Computed values

Q: What does PBE+rVV10L give for a sheet of monoclinic niobium tungsten sulfide (NbWS₄) (space group Cm) (1L)?
A: The work function is 5.90 eV.

Q: What does AM05 give for the tetragonal W-Ni compound WNi (110) surface (space group P4/mmm) (5.6 Å thick film)?
A: The work function is 3.90 eV.

Q: What does GGA-PBE give for the hexagonal Au-In-Ga compound Au₂InGa₂ (0001) surface (space group P6₃/mmc) (13.2 Å thick film)?
A: The work function is 4.06 eV.

Task: estimate the GGA-PBEsol result for the orthorhombic platinum silicide (010) surface (5.4 Å thick film).
Answer: work function 4.86 eV
Experiment gives PtSi (Pnma) a work function of 5.4 eV (approximate mid-value of reported values).